According to r²SCAN, Ni₄RhPt₄ (I4/mmm) has a field gradient's asymmetry (Ni) of 0.78.
According to r²SCAN, Pt₂GaBi (P2₁/m) has a field gradient's asymmetry (Bi) of 0.16.
According to r2SCAN+U, AgFeO4 (P-1) has a field gradient's asymmetry (Ag) of 0.61 and a field gradient's asymmetry (Fe) of 0.47.
According to r²SCAN, MoNi₂Pt₆ (C2/m) has a field gradient's asymmetry (Mo) of 0.13.
At the r²SCAN level, MnPt₂Al₈ (Immm) shows a field gradient's asymmetry (Mn) of 0.48, a field gradient Vzz (Pt) of 8.74 ×10²¹ V/m² and a field gradient's asymmetry (Pt) of 0.64.
According to r²SCAN, La₃IrAl₃Sn₂ (P6̄2m) has a field gradient's asymmetry (La) of 0.17, a field gradient Vzz (Ir) of 2.14 ×10²¹ V/m² and a field gradient's asymmetry (Ir) of 0.00.
At the r²SCAN level, Cu₂Au₈Ge (Immm) shows a field gradient's asymmetry (Ge) of 0.11.
At the r²SCAN level, Ba₂AlIr₃O₁₂ (R3̄m) shows a field gradient's asymmetry (Al) of 0.28.
According to r²SCAN, La₂Pt₄GeSb₃ (P4̄m2) has a field gradient's asymmetry (La) of 0.16.
At the r²SCAN level, SrRuIrB₂ (I4̄m2) shows a field gradient's asymmetry (B) of 0.01.
According to r²SCAN, MnPd₄Pt (Cmmm) has a field gradient's asymmetry (Mn) of 0.05, a field gradient Vzz (Pt) of 3.16 ×10²¹ V/m² and a field gradient's asymmetry (Pt) of 0.65.
According to r²SCAN, V2RuIr (Amm2) has a field gradient's asymmetry (Ru) of 0.63, a field gradient Vzz (Ir) of -4.09 ×10²¹ V/m² and a field gradient's asymmetry (Ir) of 0.96.